hexagonal Si2GeC (P63mc, hexagonal), +1.5% biaxial strain in the (0001) plane / PBE / average volume per atom 16.0 A^3/atom
rhombohedral Sn2CuCdO6 (R3, rhombohedral) / r2SCAN+rVV10 / total density of states (TDOS) at EF 0.368 states/eV per atom / DOS spin polarization near EF -100 % / maximum spin magnetic moment on a single atom 0.663 μB
indium(II) selenide, 2D form, +3% biaxial strain in its plane / LDA / conduction band minimum below the vacuum level 4.84 eV
InAlPAs (R3m) / r2SCAN (remark: without LO-TO splitting) / highest optical phonon frequency at Γ 377 cm-1